Simulation summary

PBE0-D3(BJ) run on gaseous PMe2(OtBu) finished: P-C distance (centre to ligand) = 1.828 Å, P-O distance (centre to ligand) = 1.654 Å, intrinsic atomic orbital charge on the central P = 0.80 e, Bader charge on the central P = 1.82 e
PBE0-D3(BJ) run on gaseous PMe2(SH) finished: P-C distance (centre to ligand) = 1.838 Å, P-S distance (centre to ligand) = 2.125 Å, intrinsic atomic orbital charge on the central P = 0.51 e, Bader charge on the central P = 1.39 e
ωB97X-D3(BJ) run on gaseous P(vinyl)3, name: trivinylphosphine finished: P-C distance (center to ligand) = 1.818 Å, smallest C-P-C angle = 99 degrees, largest C-P-C angle = 101 degrees
PBE0-D3(BJ) run on gaseous P(iPr)Cl2 finished: P-C distance (centre to ligand) = 1.849 Å, P-Cl distance (centre to ligand) = 2.064 Å, intrinsic atomic orbital charge on the central P = 0.65 e, Bader charge on the central P = 1.52 e